Simulation summary

C2TiW (P31m), (10-10) surface, 14.8 Å film; PBEsol; work function Φ 5.08 eV
BaPb3, thin (0001)-oriented layer, about 14 Å thick, with In for the outermost Pb; PBEsol; work function Φ 3.15 eV
Pt2Se3Te (C2/m), nanosheet, 3 layers; LDA; work function Φ 4.87 eV
AuCu8Ni2, thin (001)-oriented layer, about 11 Å thick (on the ordered crystal's own axes), with Pt for the outermost Cu; HSE03; work function Φ 4.71 eV
S4ScY4 (I4/m), (100) surface, 8.4 Å film; PBEsol; work function Φ 2.55 eV
GeSiTi4 (P4/mcc), (101) surface, 7.7 Å film; LDA; work function Φ 3.72 eV
AlSc2Zn3 (P63/mmc), (10-10) surface, 4.5 Å film; PBEsol; work function Φ 3.66 eV
LaTi2Ga4 (I4/mmm), (101) surface, 12.7 Å film; r2SCAN; work function Φ 4.39 eV
PtRh (I41/amd), (110) surface, 6.8 Å film; r²SCAN+SOC; work function Φ 4.76 eV
BCaRu (P4/nmm), (100) surface, 9.9 Å film; HSE06; work function Φ 3.53 eV
CaMg2Cu4, (100) film, about 8 Å thick (on the ordered crystal's own axes), with Ag for the outermost Cu; PBEsol; work function Φ 4.14 eV
Sc3Mn2PdGe3 (Amm2), (010) surface, 11.3 Å film; HSE06 (remark: not the ground state; doubtful); work function Φ 3.49 eV